{"compound": "Hg2Mg3SSe4", "space_group": "R3m", "method": "r²SCAN+D3(BJ)", "calculated electronic band gap [eV]": 0.53}
{"compound": "Al4AuCo3", "space_group": "P3m1", "method": "HSE12", "D(E) averaged from about 0.2 eV below to about 0.2 eV above EF [states/eV per atom]": 0.243, "spin polarisation of the electronic states near the Fermi level [%]": 21.52, "maximum local spin moment [μ_B]": 2.185}